Formula	Symmetry	Theory	Result
KLiSr2Cl6	R3	r²SCAN+rVV10	formation energy from the elements -2.56 eV atom⁻¹
K2CaI2Cl2	I4/mmm	r²SCAN+rVV10 shifted to the HSE06 gap	real part of the refractive index at 589 nm with the electric field perpendicular to c 1.76; refractive index along the c axis at 589 nm 1.80
LaTe3 (lanthanum tritelluride)	Cmcm	r²SCAN+rVV10	imaginary part of the dielectric constant due to interband transitions at 0.5 eV 33; imaginary part of the dielectric constant due to interband transitions at 0.75 eV 24; imaginary part of the dielectric constant due to interband transitions at 1 eV 8.4; imaginary part of the dielectric constant due to interband transitions at 1.25 eV 4.5; imaginary part of the dielectric constant due to interband transitions at 1.5 eV 2.9; imaginary part of the dielectric constant due to interband transitions at 2 eV 2.0
Li4Ra3As4	Immm	r²SCAN+rVV10	atomic volume 25.7 Å^3/atom
BaPdCuP2	I-4m2	r²SCAN	σ_abs/V for a small spherical nanoparticle in water at λ = 400–700 nm 17 μm²/μm³; σ_abs/V for a small spherical nanoparticle in water at λ = 700–1350 nm 9.0 μm²/μm³
Ni4Co2PdSe12	C2/m	r²SCAN+rVV10	magnetic moment per atom 0.00 μB per atom
YScNi2	Fm-3m	r²SCAN	density of states at the Fermi level 0.66 per eV per atom
V3B4	Immm	r²SCAN	CIELAB lightness 78; color coordinate a* 0.00; CIELAB yellow-blue coordinate b* 5; CIELAB chroma C* 5
Fr2LiSbAt6	Fm-3m	r²SCAN+rVV10	Vzz(Fr) 0.00 ×10²¹ V/m²; Vzz(Li) 0.00 ×10²¹ V/m²; Vzz(Sb) 0.00 ×10²¹ V/m²; Vzz(At) 98.5 ×10²¹ V/m²; astatine electric field gradient (EFG) asymmetry parameter 0.00
KCa2PuO6	R3	r²SCAN shifted to the HSE06 gap	optical absorption edge at 1 μm⁻¹ (direct transitions only) 3.47 eV; calculated E_onset − Eg 0.02 eV; optical absorption edge at 10 μm⁻¹ (direct transitions only) 3.54 eV; α at 589 nm (direct transitions only) 0.00 per μm; maximum theoretical PV efficiency for a 0.5-micrometer-thick absorber (direct absorption only) 1.4 %
YbCuAl2	R-3m	r²SCAN	stiffness matrix element C11 154 GPa; stiffness matrix element C12 44.2 GPa; stiffness matrix element C13 47.7 GPa; stiffness matrix element C33 172 GPa; stiffness matrix element C44 59.4 GPa; stiffness matrix element C14 -3.7 GPa
LaAcNb2O8	I-4	r²SCAN	DOS effective mass md* of the conduction band 5.9 m₀; effective density of states for electrons at room temperature 3.6e+20 per cm³; energy separation to the next conduction band 0.06 eV; hole effective mass mh* 3.2 m₀; m*_DOS,h 11 m₀; effective density of states in the valence band at room temperature 8.7e+20 per cm³